According to HSE, substitutional S on the Te site (S_Te) in rhombohedral CsLaTe2 in R-3m, no. 166 (site fraction 1/14) has a substitution energy of -0.57 eV.
At the TM level, trigonal TiNb2Mo6 in P-31m, no. 162 shows a volume per atom of 16.0 A^3/atom.
According to HSE, substitutional Sn on the Ga site (Sn_Ga) in trigonal SrGaSiH in P3m1, no. 156 (site fraction 1/9) (remark: doubtful: it includes the strain energy of another functional's geometry) has a substitution energy of 1.56 eV.
At the r²SCAN level, a neutral O interstitial defect (O_i) in rhombohedral MgCd2Zn4Te7 in R3m, no. 160 (vs. pure elements, 42 atoms/cell) shows a formation energy E_f of -0.50 eV.
At the r²SCAN level, substitutional I on the Se site (I_Se) (next to 3 Pt) in monoclinic ZrPtSe4 in C2/m, no. 12 (site fraction 1/24) shows a computed occupied-unoccupied gap of 0.000 eV.
According to GGA-PBEsol, substitutional Cd on the In site (Cd_In) in tetragonal ScAg2In4 in P4/mmm, no. 123 (site fraction 1/16) has a substitution energy of 0.08 eV.
According to r²SCAN, the monoclinic Al2B2N3As(010) surface in Cm, no. 8 (4.0 Å slab) (remark: doubtful: a label or description may not fit the structure that was computed) has a surface formation energy of 1.07 J/m².
At the GGA-PBEsol level, La4YSc3O12 in P-1 shows a volumetric mass density of 5.940 g/cm3, an average nearest-neighbour interatomic distance of 2.154 angstrom, a unit-cell parameter a of 5.687 angstrom, a cell length b of 5.848 angstrom, a unit-cell parameter c of 8.165 angstrom and an average distance between Sc and its 6 nearest neighbours of 2.114 angstrom.
According to r2SCAN+rVV10, the trigonal SrNi2F6(11-20) surface in P-31m, no. 162 (10.4 Å slab) (remark: doubtful: it includes the strain energy of another functional's geometry) has a surface formation energy of 0.85 J/m².
At the optB88-vdW level, tetragonal Ba3O2 in I41md, no. 109 shows a density of states within about 0.2 eV of the Fermi energy of 0.495 states/eV per atom.
According to GGA-PBEsol, the (100) surface of In8Sn3 in C2/m (10.2 Å film) has a WF of 3.94 eV.
At the GGA-PBEsol level, the monoclinic Ba2Cu2HfS5(010) surface in C2/m, no. 12 (3.9 Å slab) shows an ionisation energy of 4.75 eV.
According to r²SCAN, the tetragonal ScPd4Au3(100) surface in I4/mmm, no. 139 (8.2 Å slab) has a surface formation energy of 1.45 J/m².
At the GGA-PBEsol level, a neutral Al antisite on the As site (Al_As) in orthorhombic ordered Ga0.75Al0.25P0.5As0.5 in Cmm2, no. 35 (32 atoms per supercell) (remark: doubtful: the moment doesn't fit the electron count, so bands are partly filled on this k-mesh) shows a net μ_spin per cell of 0.886 μB and a maximum spin magnetic moment on a single atom of 0.126 μB.
At the GGA-PBEsol level, a neutral Te vacancy (site 3 of 4) in Zn2SeTe in P3m1 (48-atom cell, from the pure elements) shows a formation energy E_f of 2.97 eV.
According to vdW-DF, LuCd8S9 in Cm (close pair) has a computed largest Eg near the Fermi energy of 1.542 eV and a computed occupied-unoccupied gap of 0.000 eV.
According to GGA-PBEsol, tetragonal Ca2Ag4ZnGa3 in P-4m2, no. 115 has a density of states within about 0.4 eV of the Fermi energy of 0.460 states/eV per atom.
According to GGA-PBEsol, hexagonal BaCu2Al in P63/mmc, no. 194 has a min. optical phonon freq. at Γ (imag. as negative) of 32.49 cm⁻¹.
At the HSE level, substitutional As on the Al site (As_Al) (5-fold site) in andalusite (Al2SiO5) (site fraction 1/16) shows a unit-cell parameter a of 7.869 angstrom, a cell length b of 7.952 angstrom, a unit-cell parameter c of 5.578 angstrom, an average of the 5 shortest interatomic distances from the doping site of 2.022 angstrom and a change in cell volume per atom of 2.136 %.
At the optB88-vdW level, substitutional Au on the Pt site (Au_Pt) (next to 8 Al, 1 Cu, 4 Ni and 1 Pt) in monoclinic Pt2Ni3CuAl6 in Cm, no. 8 (site fraction 1/6) (remark: doubtful: it includes the strain energy of another functional's geometry) shows a substitution energy of 1.56 eV.
At the HSE level, monoclinic Pb5Sn3SeTe7 in Cm, no. 8 shows a computed largest Eg near the Fermi energy of 0.758 eV and a computed occupied-unoccupied gap of 0.758 eV.
According to GGA-PBEsol, a (001) thin film of ReTe2 (thickness ~13 Å, Se replacing the outermost Te atoms) has a WF of 4.88 eV.
According to HSE, CaYAuSn in F-43m has a bulk modulus B of 60 GPa.
At the r²SCAN level, a neutral missing Li atom (v_Li) in cubic LiNbIrAl in F-43m, no. 216 (32 atoms per supercell) shows a mean radial shift ⟨Δr⟩ of the defect's first neighbours (negative if inward) of -0.057 angstrom and a largest host-atom relaxation distance of 0.070 angstrom.